First-principles data

formula  symmetry  case  method  remark  result
(100) Ga2CuPdCa surface  I-4m2  film thickness 6.4 Å  HISS  doubtful  DOS near EF (about ±0.2 eV) 0.353 states/eV per atom
Mg7In2Ga2  C2/m  Tl substituting for In, 1 in 6  MS0  doubtful: it includes the strain energy of another functional's geometry  substitution energy E_sub 0.02 eV
NiAu6Cu5  Immm  (001) surface, 6.0 Å film  LDA  -  vacuum work function 5.26 eV
CrNbP  P31m  substitutional As impurity at the P site (next to 6 Cr and 3 Nb), 1 in every 9 substituted  r²SCAN  -  substitution energy E_sub 1.16 eV
(11-20) Hf4CN3 surface  P-3m1  film thickness 7.9 Å  r2SCAN+D3(BJ)-ATM  -  surface energy σ 3.15 J/m2
(100) GaFrSSe surface  P-1  film thickness 16.6 Å  HSE  -  average distance from each atom to its closest neighbor 2.659 Å; geometric slab thickness excluding atomic radii 15.86 Å; shortest interatomic distance 2.223 Å
InBiTe2  Cm  -  r²SCAN  -  Hill-averaged shear modulus GH 10.90 GPa; E_Hill 27.79 GPa; polycrystalline Poisson's ratio ν (Hill average) 0.274; longitudinal sound speed in the polycrystalline material 2.277 km s⁻¹; vt (polycrystal) 1.270 km s⁻¹; θD from elastic constants 128.0 K
Al6GaP2As5  R3m  neutral vacant As site (site 1 of 5), supercell size: 42 atoms  r²SCAN  -  average displacement of first-nearest-neighbor atoms away from the defect site -0.235 Å; greatest distance moved by any host atom 0.629 Å
InRhNbLi  F-43m  -  HSE  doubtful  hole conductivity effective mass (directional harmonic mean) 0.318 m_0
Pd5Pt4Ge4  P-1  neutral vacant Ge site, supercell size: 26 atoms  GGA-PBEsol  -  DOS near EF (about ±0.4 eV) 0.443 states/eV per atom
(110) InZnY2 surface  P4/mmm  film thickness 12.7 Å  r2SCAN+SOC  -  surface energy σ 1.10 J/m2
Pb4SnSSe4  I4/m  (100) surface, 14.3 Å film  HSE  -  calculated lowest direct band-gap energy E_dir 0.831 eV
delta′-niobium nitride  -  substitutional Se impurity at the N site, 1 in every 18 substituted  optB88-vdW  -  DOS near EF (about ±0.4 eV) 0.236 states/eV per atom
(110) CuRh4Zr5 surface  P4/mmm  film thickness 7.0 Å  AM05  -  calculated electronic band gap 0.00 eV
Pb4SnS5  I4/m  (100) surface, 4.6 Å film  r2SCAN+rVV10  -  ionization potential (IP) 4.49 eV
SrPd2Sb2  P4/nmm  (100) surface, 6.9 Å film  r2SCAN+SOC  -  vacuum work function 4.00 eV